Calculated properties

Co3Pt3PdZn (P4mm); MACE-MPA-0 (machine-learned potential); mean atomic volume 13.7 Å3/atom